Calculated properties

Within DFT (LDA), Sn2SiGe2 (Imm2, No. 44) is found to have a density of states within about 0.4 eV of the Fermi level of 0.110 states/eV per atom.
Within DFT (r2SCAN), Ag8In3Sn (Imm2, No. 44) is found to have a density of states within about 0.4 eV of the Fermi level of 0.265 states/eV per atom, a highest zone-centre vibration of the computed cell of 152.9 cm⁻¹ and an energy of mixing from Ag2In and Ag2Sn in the Cmcm structure of -3.275 meV/atom.
BaYLiAg (I4/mmm, No. 139) was studied in r²SCAN+SOC, where its density of states within about 0.4 eV of the Fermi level equals 0.917 states/eV per atom and its energy of mixing from BaYAg2 and BaYLi2 in the P4/mmm structure equals -18.33 meV/atom.
NbAl (C2/m, No. 12) was studied in SCAN+rVV10, where its density of states within about 0.4 eV of the Fermi level equals 0.447 states/eV per atom.